DFT results

Q: What does PBE give for RuNiGe₄(112̄0) (space group No. 166) (8.1 Å thick film)?
A: The work function is 4.52 eV.